Calculated properties

AuCu4In in F-43m
functional: LDA (VWN)
electronic density of states near the Fermi level (within about 0.4 eV): 0.335 states/eV per atom

ordered Mg0.5Zn0.5O in P-4m2, (100) facet, 4.9 Å thin film
functional: LDA
valence band maximum below the vacuum level: 5.65 eV

BiSbSe3 in Pmn21, freestanding sheet, 3-layer
functional: rVV10
electron effective mass m*: 0.27 m_0

RhRu5 in P-6m2, (11-20) facet, 8.1 Å thin film
functional: PBEsol
electronic density of states near the Fermi level (within about 0.2 eV): 1.469 states/eV per atom

BSi2P in I-42d, (110) surface, 5.3 Å film
functional: r²SCAN
specific surface energy: 1.85 J m-2

AgF2 in I4/mcm, (101) surface, 8.6 Å film
functional: r²SCAN
mean NN distance: 2.022 Å
slab thickness d between the centres of the outermost atoms: 8.146 Å
separation of the closest pair of atoms: 1.965 Å

Tl4Cd8Ag4S15Cl in Cm
functional: HSE06
calculated highest occupied to lowest unoccupied eigenvalue gap: 0.000 eV

TiScSi in P4/nmm, (001) facet, 14.3 Å thin film
functional: r²SCAN
electronic density of states near the Fermi level (within about 0.2 eV): 0.768 states/eV per atom

NiSrSi2 in R-3m, arsenic atom occupying a silicon lattice site, 1/16 substitution
functional: PBEsol
substitution energy E_sub: -0.03 eV

Ga3Sc4Si in Pmm2
functional: PBEsol
electronic density of states near the Fermi level (within about 0.4 eV): 0.734 states/eV per atom

Sc2Ag3Ga2 in Cmmm, (100) surface, 10.3 Å film
functional: PBEsol
remark: doubtful: the differences between the cells may be largely numerical noise or rounding
WF: 3.93 eV

Pb2InLa6 in P-62m
functional: HSE06
formation energy per atom: -0.56 eV atom⁻¹